When the RuRhCoAl3 (11-20) surface (P3m1) (film thickness 4.1 Å) is calculated with MACE-MPA-0 (machine-learned potential), the surface energy σ is 2.10 J/m^2. When MoRh2Co (Amm2) is calculated with PBEsol+DMFT, the maximum PM-phase persistent d-shell moment is 0.473 μ_B, the largest instantaneous d-shell magnetic moment is 1.796 μ_B and the effective mass enhancement is 1.508. We ran SevenNet-0 (machine-learned potential) on MgGdAg (P-62m) (remark: not the ground state; without LO-TO splitting) and found that its ω_max(Γ) is 202 cm-1. We ran DFT (LDA) on the (110) surface of LiTiFePt (F-43m) (6.2 Å film) and found that its N(E) within ~0.2 eV of EF is 1.071 states/eV per atom, its spin polarisation near the Fermi level is -55.09 % and its maximum atom-resolved spin moment is 2.142 μ_B.